DFT results

At the r²SCAN+D3(BJ) level, GaPOS3 (No. 1) (remark: doubtful: it includes the strain energy of another functional's geometry) shows a formation energy per atom of -0.97 eV/atom.
At the PET-OMat-S (machine-learned potential) level, Pd4BaB (No. 62) shows a formation energy per atom of -0.48 eV/atom.
According to DFT-PBEsol, VNi5 (C2/m) has a formation energy per atom of -0.18 eV/atom.
At the DFT-r2SCAN level, Cu2AgMg3 (No. 123) shows a formation energy per atom of -0.11 eV/atom.
According to DFT-HSE06, ordered Cd0.75Zn0.125Hg0.125S0.75Te0.25 (No. 1) has a formation energy per atom of -0.62 eV/atom.
According to MS2, U2SO3Cl4 (R3m) (remark: doubtful: it includes the strain energy of another functional's geometry) has a formation energy per atom of -1.94 eV/atom.
According to DFT-HSE06, Rh2Ni3 (R-3m) (remark: doubtful: it includes the strain energy of another functional's geometry) has a formation energy per atom of -0.11 eV/atom.
According to DFT-HSE06, HgAg2Br4 (No. 121) has a formation energy per atom of -0.59 eV/atom.
According to N12, ZrTiNi2Ge2 (R3m) (remark: doubtful: it includes the strain energy of another functional's geometry) has a formation energy per atom of -0.75 eV/atom.
According to PET-MAD-S 1.6 (machine-learned potential), Al5CuIr4 (No. 123) has a formation energy per atom of -0.88 eV/atom.
According to rVV10, ZnPS3 (No. 148) has a formation energy per atom of -0.52 eV/atom.
According to r²SCAN+D3(BJ), ordered GaGeTe0.75S0.25 (No. 6) has a formation energy per atom of -0.34 eV/atom.
At the PET-OMat-S (machine-learned potential) level, Hf3Ir2CuAl3 (P-62m) shows a formation energy per atom of -0.75 eV/atom.
According to PET-MAD-S 1.6 (machine-learned potential), Ga4Bi3Sb (P-43m) has a formation energy per atom of -0.08 eV/atom.
According to rev-vdW-DF2, Zn2IrGe (No. 194) (remark: doubtful: it includes the strain energy of another functional's geometry) has a formation energy per atom of -0.16 eV/atom.
At the MS0 level, AlCuSeS (No. 9) shows a formation energy per atom of -0.78 eV/atom.